Simulation summary

Compound; Case; Method; Remark; Result
sapphire (Al2O3); Pt incorporated on the Al sublattice, total spin moment of 1 μB in the 0 charge state and 2 μB in the -1 charge state; HISS; "from an extrapolated curve; such barriers missed their lab check, and real ones can be far lower"; classical barrier for hole capture at charge state -1 (configuration-coordinate diagram) 2.10 eV
(111) face of bare platinum; ordered monolayer of the amine C4H11N (R-NH2 → RNH2*, R = butyl), coverage 3.75 molecules nm⁻², 1 per surface cell; rev-vdW-DF2; this kind of calculation missed its lab check; SAM thickness (uncoated surface's top atom to molecules' top atom, H atoms excluded) 5.0 Å